Calculated properties

PBEsol on HSE06 geometries run on bixbyite yttrium sesquioxide, hafnium-for-yttrium substitution complexed with a nitrogen-for-oxygen substitution, charge -1, spin 1/2, on the Y site with 6 O at a mean 2.28 Å, about C1 symmetry, nucleus: Y with 6 O at 2.24 to 2.38 Å, 3.81 Å from the atom with the most spin (remark: hardly checked against measurements for such a metal; the orbital term is left out, and may be large; the isotropic part lacks core polarization) finished: isotropic ⁸⁹Y hyperfine coupling a = -22.9 MHz, axial ⁸⁹Y hyperfine coupling b (A∥ = a + 2b) = -2.29 MHz
r2SCAN+rVV10 on rescaled r2SCAN geometries run on trinickel aluminide (Pm-3m), sulfur trapped by the aluminum vacancy, S adjacent to 12 Ni (remark: not checked against measurements; run without spin, though r2SCAN would give the crystal moments) finished: binding energy of interstitial S to the vacancy (positive if they attract, without zero-point energy) = 3.17 eV, binding energy of interstitial S to the vacancy (positive if they attract, with zero-point energy from r2SCAN) = 3.23 eV
r2SCAN+rVV10 run on initially bare GaAs(110), after adsorbing 0.7 HCl per nm², 1.35 nm² cell (remark: from a provisional projection) finished: mean H-As ICOHP (added H bonded to 1 As) = -6.02 eV, mean H-As bond order ICOBI (added H bonded to 1 As) = 0.95
DLPNO-CCSD(T)/CBS//B3LYP-D4 plus ωB97M-V/SMD solvation with no outer waters run on [WO3(OH)]⁻ + C4H6O5 = [WO2(C4H4O5)(OH)]⁻ + H2O (aqueous), ligand, in any protonation state: L-malate (remark: not checked against measurements, and ωB97M-V/SMD's mean absolute error on binding constants is 9.3 log units) finished: log10 of the equilibrium constant at 25 °C = 6.7
PBEsol ΔSCF on r2SCAN geometries run on orthorhombic Hf0.5Zr0.5O2 slab between the (111) surfaces of two TiN electrodes, Ti atom (bonded to 5 N at 2.05 to 2.16 Å and 1 O at 2.18 Å; bonded to the added O; 2.4 Å into the electrode from the electrode's outer plane that the polarization points towards) at O on N's site (1.2 Å into the electrode from the electrode's outer plane that the polarization points towards) in a stack (remark: atoms' shifts narrowly missed their lab check; one small model of the interface; the stack's own moments are left out) finished: core-level Ti 2p binding-energy shift (relative to the same atom without the defect) = 0.05 eV, initial-state part of the Ti 2p shift (relative to the same atom without the defect) = 0.14 eV, final-state (screening) part of the Ti 2p shift (relative to the same atom without the defect) = -0.09 eV
DFT-PBEsol run on SiO2 (amorphous, surface OH: 4.1 nm⁻²), band of the O-H stretch of OH bonded to Si (2 modes per cell) at the reacting site before the step O-H* + SiMe3(NC4H8) → O-SiMe2(NC4H8)* + CH4, 1.5 nm² per periodic cell (remark: not checked against measurements; one small patch, and a learned potential made the glass) finished: infrared intensity (per cell, field normal to the surface) = 120 km/mol
r2SCAN on HSE06 geometries run on rocksalt magnesium monoxide, titanium-for-magnesium substitution complexed with an oxygen vacancy, charge +1, spin 1/2, about C2v symmetry, nucleus: O with 5 Mg at 2.11 to 2.12 Å and 1 Ti at 2.13 Å, 2.13 Å from the atom with the most spin finished: net spin on the atom (in its Voronoi cell) = 0.026 electrons
DFT (r2SCAN) run on diamond-cubic germanium, bismuth on a lattice site complexed with carbon on a lattice site, M_tot = 0 μ_B at q = +1, M_tot = 1 μ_B at q = 0 (remark: this method missed its lab check) finished: transition level above valence band (+1/0) = 0.21 eV, transition level below conduction band (+1/0) = 0.23 eV